formula & case & method & remark & O 1s XPS binding energy shift vs. the mean over O atoms in the defect-free film [eV] \\
\hline
a-InGaZnO4 model prepared by cooling at 270 K/ps & O atom (neighbours Ga at 1.83 Å (which has 5 O), Zn at 1.90 Å (4 O), Zn at 1.94 Å (4 O); 3.6 Å from the defect) at an O vacancy holding one H (charge +1; as H on metal; the missing O was bonded to 2 In and 2 Ga; nearest metals Ga at 1.9 Å, In at 2.2 Å, Ga at 2.6 Å, In at 2.8 Å and In at 3.5 Å) & HSE06 ΔSCF on r2SCAN geometries & not checked against measurements; a learned potential made the glass; without the cell's charged background, about 0.2 eV higher per unit of positive charge & -0.79 \\